DFT results

[r2SCAN] orthorhombic NbW2 (Fmmm), (100) slab, 6.4 Å thick layer (remark: doubtful: it includes the strain energy of another functional's geometry): surface energy = 3.8 J m⁻²